When a Ga atom (bonded to 4 O at 1.83 to 1.86 Å) in amorphous InGaZnO4 of low density (5.24 g/cm³) (defect-free, quenched sample 7) is calculated with r2SCAN with semicore states (remark: such values missed their lab check; a learned potential made the glass), the ⁷¹Ga quadrupole coupling C_Q (eQV_zz/h) is 14.4 MHz.
We ran HSE06 on r2SCAN geometries on a Ga atom (bonded to 5 O; 2.39 Å from the defect) at interstitial H (charge -1; as a hydroxyl; nearest metals Ga at 2.4 Å, Zn at 2.5 Å, In at 3.1 Å, Ga at 3.4 Å and Zn at 3.7 Å) in amorphous indium gallium zinc oxide with an atomic ratio of In:Ga:Zn = 1:3:2 (remark: such values missed their lab check; a learned potential made the glass; it may ionize in a larger cell; metals trap two of the electrons, and in HSE06 such forms are almost never as stable as charge +1) and found that its ⁷¹Ga quadrupole coupling C_Q (eQV_zz/h) is 17.9 MHz.